tetragonal Mn$_6$IrNiN$_2$ in P4/mmm, no. 123 (under 5 GPa) was studied in GGA-PBEsol, where its volume equals 9.9 Å^3/atom.
SiGe7 in P3m1 (-1.5% uniaxial strain along [0001]) was studied in DFT-LDA, where its volume equals 21.6 Å^3/atom.